PBEsol run on Li2PbSb2O7 (I4/mmm) finished: mean electron effective mass = 0.38 m_e
PBE run on InAlN2 (Pmn2_1), (001) in-plane biaxial strain of -3% finished: mean electron effective mass = 0.18 m_e
PBEsol run on Ga6P4SbAs (Pm), (001) plane strained biaxially by -3.6%, remaining dimensions unchanged (remark: doubtful: the gap is so narrow that the bands may be inverted) finished: mean electron effective mass = 0.26 m_e
PBE run on Li2NbTaO6 (R-3) finished: mean electron effective mass = 0.62 m_e
LDA run on 1T-HfS2, (0001) in-plane biaxial strain of -3% finished: mean electron effective mass = 0.36 m_e
TASK run on Ge2SSe (Pmn2_1), (010) in-plane biaxial strain of +1.2% finished: mean electron effective mass = 0.30 m_e
PBE run on Sr2ScNbO6 (P4/mmm) finished: mean electron effective mass = 0.66 m_e
PBEsol run on Mg5ZnSe6 (Cmmm) (remark: doubtful) finished: mean electron effective mass = 0.19 m_e
r²SCAN+rVV10 run on Si2CO6 (C222) finished: mean electron effective mass = 0.53 m_e
PBE+D3 run on orthorhombic SiS2, -2.25% axial strain along [010] at fixed cross-section finished: mean electron effective mass = 0.94 m_e
PBE run on Pb5STe4 (I4/mmm), (001) in-plane biaxial strain of +1.5% finished: mean electron effective mass = 0.20 m_e
GLLB-SC run on Cd2SSe (Cm) finished: mean electron effective mass = 0.13 m_e
GFN1-xTB (tight binding) run on W3MoSe8 (Pmm2), +3% axial strain along [010] at fixed cross-section finished: mean electron effective mass = 0.75 m_e
AM05 run on Na3In2Cl5 (C2/m) (remark: doubtful) finished: mean electron effective mass = 0.73 m_e
PBEsol run on SrGa2Se4 (Cccm), (010) in-plane biaxial strain of +1.2% finished: mean electron effective mass = 0.36 m_e
PBEsol run on Al2TiO5 (Cmc2_1), +3% [010] uniaxial strain (remark: doubtful) finished: mean electron effective mass = 4.38 m_e
PBEsol run on Sr2HfTiO6 (P4/mmm), -1.5% [100] uniaxial strain finished: mean electron effective mass = 0.60 m_e
PBE run on Y2TaNbO8 (C2), (001) in-plane biaxial strain of -1% (remark: doubtful) finished: mean electron effective mass = 2.12 m_e
PBE+D3 run on MgZnTe2 (P3m1), (0001) in-plane biaxial strain of -1.2% finished: mean electron effective mass = 0.13 m_e
PBEsol run on InGa3O6 (Cm) finished: mean electron effective mass = 0.17 m_e
PBEsol run on ZrSi3O8 (P2/m) finished: mean electron effective mass = 0.83 m_e
PBEsol run on Sn3S4Se2, sheet (remark: doubtful) finished: mean electron effective mass = 0.35 m_e
PBE run on BaSrHf2O6 (P4/mmm) finished: mean electron effective mass = 0.49 m_e
PBE run on defect chalcopyrite HgAl2Te4, under 4 GPa finished: mean electron effective mass = 0.26 m_e